DFT results

Within MACE-MPA-0 (machine-learned potential), a neutral Li interstitial in CaSnN2 (R-3m) (28-atom cell, μ_i = μ_i(pure element)) is found to have a formation energy of 1.55 eV. Within GGA-PBEsol, CsKNa2Mg4Bi4 (I4mm) is found to have a volume of 33.3 Å³ per atom. PtSe (Fm-3m) was studied in SevenNet-l3i5 (machine-learned potential), where its shear modulus (Hill average) equals 32.74 GPa, its Young's modulus (Hill average) equals 90.99 GPa, its elastic constant C11 equals 220.7 GPa, its elastic constant C12 equals 95.48 GPa, its elastic constant C44 equals 20.56 GPa and its Poisson's ratio (Hill average) equals 0.390. Within r²SCAN, Ti2Ir2Au (P4/mbm) is found to have a density of states within about 0.4 eV of the Fermi level of 0.555 states/eV per atom. An In atom occupying a Si lattice site in Nb4ZnSi (P4/mcc) (1/4 substitution) was studied in rMS-RPBEl (remark: doubtful: it includes the strain energy of another functional's geometry), where its substitution energy equals 3.09 eV. Within r²SCAN, a neutral C interstitial in Mg3Ni2Ga (Fd-3m) (24-atom cell, from the pure elements) is found to have a formation energy of 2.29 eV. A Sn atom occupying a Si lattice site in monoclinic Cu2SiS3 (1/6 substitution) was studied in r²SCAN, where its substitution energy equals 0.94 eV. A Pb atom occupying a Ge lattice site (site 1 of 5) in Ti4GaGe7 (C2) (1/28 substitution) was studied in SOGGA, where its density of states within about 0.4 eV of the Fermi level equals 0.307 states/eV per atom.